Calculated properties

Ti(NEtMe)4 adsorbed on hydroxylated α-Al2O3(0001), with 15.3 bridging OH per nm² (coverage 0.73 per nm², intact) was studied in r2SCAN+rVV10, where its deformation energy of the surface equals 0.05 eV, its deformation energy of the adsorbate equals 0.17 eV, its interaction energy of the deformed adsorbate and surface equals -1.23 eV and its nonlocal dispersion term of the adsorption energy equals -0.80 eV.
Within r2SCAN+rVV10, O3 adsorbed on a free monolayer of WSe2 (coverage 0.66 per nm², intact) (remark: the gap nearly closes, so it's sensitive to the cell and method) is found to have a deformation energy of the surface of 0.00 eV, a deformation energy of the adsorbate of 0.02 eV, an interaction energy of the deformed adsorbate and surface of -0.36 eV, a nonlocal dispersion term of the adsorption energy of -0.14 eV, a zero-point energy change on adsorption of 0.02 eV and a highest harmonic wavenumber of the adsorbate of 1133 cm-1.
SiH2I2 adsorbed on 4H-SiC(0001), with one OH on each top Si atom (coverage 1.02 per nm², intact) was studied in r2SCAN+rVV10 (remark: an idealized termination), where its deformation energy of the surface equals 0.01 eV, its deformation energy of the adsorbate equals 0.00 eV, its interaction energy of the deformed adsorbate and surface equals -0.41 eV, its nonlocal dispersion term of the adsorption energy equals -0.30 eV, its zero-point energy change on adsorption equals 0.01 eV and its highest harmonic wavenumber of the adsorbate equals 2261 cm-1.
Within r2SCAN+rVV10, Al(CH3)2Cl/Cu(100) (clean surface) (coverage 0.99 per nm², intact) is found to have a deformation energy of the surface of 0.08 eV, a deformation energy of the adsorbate of 0.99 eV, an interaction energy of the deformed adsorbate and surface of -2.60 eV and a nonlocal dispersion term of the adsorption energy of -0.47 eV.